With r2SCAN+rVV10, we obtain for a-LaTeOx (La:Te = 53:47) (remark: a learned potential made the glass) a harmonic heat capacity (500 K) of 0.389 J/(g K) and a harmonic heat capacity (600 K) of 0.398 J/(g K). Calculations on amorphous aluminum scandium oxide (Sc/(Al+Sc) = 0.25) with r2SCAN+rVV10 (remark: a learned potential made the glass) yield a harmonic heat capacity (100 K) of 0.225 J/(g K), a harmonic heat capacity (150 K) of 0.394 J/(g K), a harmonic heat capacity (200 K) of 0.541 J/(g K), a harmonic heat capacity (250 K) of 0.659 J/(g K), a harmonic heat capacity (300 K) of 0.751 J/(g K) and a harmonic heat capacity (400 K) of 0.876 J/(g K). With r2SCAN+rVV10, we obtain for a-Si₀.₃₅₃B₀.₁₇₆N₀.₄₇₁:H (15 at.% H, mass density 2.541 g cm⁻³) (remark: a learned potential made the glass) a harmonic heat capacity (500 K) of 1.12 J/(g K) and a harmonic heat capacity (600 K) of 1.22 J/(g K). With r2SCAN+rVV10, we obtain for a-SnGaZnOx (Sn:Ga:Zn = 67:19:14) (remark: a learned potential made the glass) a harmonic heat capacity (500 K) of 0.472 J/(g K) and a harmonic heat capacity (600 K) of 0.488 J/(g K). Calculations on amorphous In16P12Te72 with r2SCAN+rVV10 (remark: a learned potential made the glass) yield a harmonic heat capacity (100 K) of 0.173 J/(g K), a harmonic heat capacity (150 K) of 0.193 J/(g K), a harmonic heat capacity (200 K) of 0.203 J/(g K), a harmonic heat capacity (250 K) of 0.208 J/(g K), a harmonic heat capacity (300 K) of 0.211 J/(g K) and a harmonic heat capacity (400 K) of 0.214 J/(g K). With r2SCAN+rVV10, we obtain for a-Zr-Si-O-N (cation ratio Zr:Si = 51:49, N/(N+O) = 0.33) (remark: a learned potential made the glass) a harmonic heat capacity (500 K) of 0.654 J/(g K) and a harmonic heat capacity (600 K) of 0.687 J/(g K). Calculations on a-Ge–Sb–Te (38 at.% Ge, 22 at.% Sb and 40 at.% Te) with r2SCAN+rVV10 (remark: a learned potential made the glass) yield a harmonic heat capacity (100 K) of 0.184 J/(g K), a harmonic heat capacity (150 K) of 0.209 J/(g K), a harmonic heat capacity (200 K) of 0.220 J/(g K), a harmonic heat capacity (250 K) of 0.226 J/(g K), a harmonic heat capacity (300 K) of 0.229 J/(g K) and a harmonic heat capacity (400 K) of 0.232 J/(g K). With r2SCAN+rVV10, we obtain for a-TaTiBiOx (Ta:Ti:Bi = 50:30:20) (remark: a learned potential made the glass) a harmonic heat capacity (500 K) of 0.385 J/(g K) and a harmonic heat capacity (600 K) of 0.398 J/(g K). With r2SCAN+rVV10, we obtain for a-Ge–As–Te–Se (25 at.% Ge, 17 at.% As, 14 at.% Te and 44 at.% Se) (remark: a learned potential made the glass) a harmonic heat capacity (100 K) of 0.207 J/(g K), a harmonic heat capacity (150 K) of 0.247 J/(g K), a harmonic heat capacity (200 K) of 0.267 J/(g K), a harmonic heat capacity (250 K) of 0.277 J/(g K), a harmonic heat capacity (300 K) of 0.283 J/(g K) and a harmonic heat capacity (400 K) of 0.290 J/(g K). With r2SCAN+rVV10, we obtain for a-BiPbAlOx (Bi:Pb:Al = 53:28:19) (remark: a learned potential made the glass) a harmonic heat capacity (500 K) of 0.277 J/(g K) and a harmonic heat capacity (600 K) of 0.284 J/(g K). With DFT-r2SCAN, we obtain for amorphous Co62P25B13 (remark: a learned potential made the glass) a harmonic heat capacity (500 K) of 0.512 J/(g K) and a harmonic heat capacity (600 K) of 0.522 J/(g K). Calculations on a-Si-Zr-O-N (cation ratio Si:Zr = 90:10, N/(N+O) = 0.2) with r2SCAN+rVV10 (remark: a learned potential made the glass) yield a harmonic heat capacity (500 K) of 0.881 J/(g K) and a harmonic heat capacity (600 K) of 0.939 J/(g K).